Task: estimate the r2SCAN+rVV10 result for a bilayer of α-In2Se3-type Al2Te3 (fourfold side down) with its upper layer shifted 5/6 of the cell's long diagonal from AbBcA AbBcA stacking (sites lettered from the bottom, anions in capitals, AbBcA BcCaB is at 1/3) (remark: not checked against measurements; rough, as the gap is nearly or fully closed).
Answer: energy relative to AbBcA BcCaB stacking 51.40 meV per unit cell, interlayer spacing between the facing atomic planes 3.917 Å and electrostatic potential step (vacuum above minus below) -2505.5 mV

Task: estimate the r2SCAN+rVV10 result for a bilayer of α-In2Se3-type In2Te3 (fourfold side down) with its upper layer shifted 7/12 of the cell's long diagonal from AbBcA AbBcA stacking (sites lettered from the bottom, anions in capitals, AbBcA BcCaB is at 1/3) (remark: not checked against measurements; rough, as the gap is nearly or fully closed; a layer's own planes slip at some shifts, so it may keep its form only by symmetry).
Answer: energy relative to AbBcA BcCaB stacking 18.76 meV per unit cell, interlayer spacing between the facing atomic planes 3.414 Å and electrostatic potential step (vacuum above minus below) -1842.2 mV